gas-phase ligand exchange between CrO$_2$Cl$_2$ and Al(CH$_3$)$_3$ to form CrO$_2$(CH$_3$)Cl and Al(CH$_3$)$_2$Cl by CCSD(T)//ωB97X-D3(BJ) (remark: not checked against measurements; a species has a lower, rearranged form) -> molar reaction enthalpy Δ$_r$H at T = 298 K -98.6 kJ mol⁻¹
ZnTe [F-43m], Ge on Zn's site by r2SCAN+rVV10 with HSE06 band edges (remark: spin-orbit coupling matters here, and is left out) -> E(+2/+1) - E$_{VBM}$ 0.41 eV, E$_{CBM}$ - E(+2/+1) 1.92 eV, E(+1/0) - E$_{VBM}$ 0.86 eV, donor ionization energy (+1/0) 1.46 eV
amorphous SiO$_2$ with 4.1 OH/nm², reaction O-H* + Mo(NtBu)2(NMe2)2 → O-Mo(NtBu)2(NMe2)* + HNMe2 (Mo(NtBu)2(NMe2)2 = bis(tert-butylimido)bis(dimethylamido)molybdenum) at a full inhibitor layer of trimethoxy(propyl)silane (bound by Si(nPr)(OMe)3 + H* → SiC5H13O2* + CH4O; 2.8 per nm²), less one molecule per cell,, cell footprint 1.45 nm², gas pressure set to 10 Pa by transition-state theory on ωB97M-V//r2SCAN+rVV10 (remark: not checked against measurements; one patch of a glass that a learned potential made; the slab has a lower form; with estimated vibrations) -> Arrhenius activation energy at 250 °C, relative to the adsorbed state 0.72 eV, lg(k/s⁻¹) for the reaction starting from the adsorbed state, 250 °C 3.0, log10(k$_{rev}$/s⁻¹) at 250 °C 6.1, Arrhenius desorption energy E$_{des}$ of the gaseous product, T = 250 °C 1.05 eV, log10 k$_{des}$ (k$_{des}$ in s⁻¹) for the gaseous product at 250 °C 9.4, log10 of the fraction of impinging molecules that react at 250 °C -7.3
amorphous In-Ga mixed oxide with a molar In-to-Ga ratio of 1:2, O atom (bonded to 1 In and 2 Ga; to 2 In and 2 Ga without the defect; 3.05 Å from the defect) at an O vacancy holding one H (charge +1; as H on metal; the missing O was bonded to 4 In; nearest metals In at 2.1 Å, In at 2.2 Å, In at 2.3 Å, Ga at 3.3 Å and In at 3.6 Å) by r2SCAN meta-GGA (remark: not checked against measurements; a learned potential made the glass; without the cell's charged background, about 0.2 eV higher per unit of positive charge; with the core hole its sign may differ) -> initial-state O 1s core-level shift (CLS) from the mean O binding energy in the defect-free film 0.08 eV, ΔE$_B$(O 1s, initial state) with respect to the same site in the defect-free cell -0.26 eV
amorphous TiO2 with 4.1 OH per nm², HfCl4 adsorbed on a full inhibitor layer of pyridine (bound by pyridine + H* → C5H6N*; 1.4 per nm²), less one molecule per cell,, 1.46 nm² cell by transition-state theory on r2SCAN+rVV10 (remark: not checked against measurements; one patch of a glass that a learned potential made; with estimated vibrations) -> Arrhenius activation energy of molecular desorption at 250 °C 2.40 eV, log₁₀ of the Arrhenius prefactor for desorption of the intact molecule, in s⁻¹, at 250 °C 18.1, common logarithm of k$_{des}$ in s⁻¹ for the molecularly adsorbed species leaving intact at 150 °C -10.5, common logarithm of k$_{des}$ in s⁻¹ for the molecularly adsorbed species leaving intact at 250 °C -5.0, common logarithm of k$_{des}$ in s⁻¹ for the molecularly adsorbed species leaving intact at 350 °C -1.3
the gas-phase ion-pair formation e⁻ + ZrHCl2 → ZrHCl⁺ + Cl⁻ + e⁻ by PBE0-D3(BJ)//ωB97X-D3(BJ) (remark: not checked against measurements) -> thermochemical threshold E$_{th}$(0 K) 8.82 eV
wurtzite zinc monoxide, substitutional In impurity at the Zn site (In$_{\mathrm{Zn}}$) by HSE06 hybrid DFT (remark: a further charge may be stable; this method missed its lab check) -> maximum stable charge state 1 e, lower limit of the stable charge states 0.00 e
anatase TiO2 with 1 Zn for Ti and 1 interstitial Zn in 8 formula units, lowest arrangement found, stress-free, space group P1, the ideal anatase cell's axes a ≤ b by GGA-PBEsol (remark: the same calculation in PBEsol on the r2SCAN+rVV10 structure missed its lab check) -> optical relative permittivity parallel to a 6.42, ε$_∞$ (E ∥ b) 6.14, optical dielectric constant along the c axis 5.92